When Sr$_2$HfTiO$_6$ (space group Fm$\bar{3}$m, #225) is calculated with PBE (remark: doubtful: the cell and its end members may not have kept one structure), the energy of mixing from SrTiO3 and SrHfO3 in the Pm-3m structure is 4.527 meV/atom.